Simulation summary

compound, case, method, remark, smallest-magnitude principal value of the ⁵¹V hyperfine tensor [MHz], intermediate-magnitude principal value of the ⁵¹V hyperfine tensor [MHz], strongest principal component of the vanadium-51 hyperfine coupling [MHz], core-polarization contribution to the isotropic ⁵¹V hyperfine coupling constant [MHz]
4H-silicon carbide, "complex of substitutional vanadium on the silicon site and carbon on the silicon site, 4H polytype, charge 0, spin 1/2, on the quasi-cubic site of Si and the quasi-cubic site of Si, about C1 symmetry, nucleus: V with 4 C at 1.96 to 1.99 Å, part of the defect and with the most spin", HSE06, "transition-metal guests' couplings missed their lab check; the orbital term is left out, and may be large", -98.6, 121, -183, -252